DFT results

We ran DFT-PBEsol on TiVMoRu (F-43m, no. 216) (in the unit cell of TiVMoCo) and found that its resistivity at 300 K is 10.3 μΩ cm.
We ran DFT (r2SCAN) on LaCoIn5 (P4/mmm) and found that its resistivity at 300 K is 15.4 μΩ cm.
We ran DFT-PBEsol on NbRuIr2 (P4/mmm, no. 123) and found that its resistivity at 300 K is 9.2 μΩ cm.
We ran DFT (r2SCAN) on TaNi2Cu (I-4m2, no. 119) and found that its resistivity at 300 K is 76.7 μΩ cm.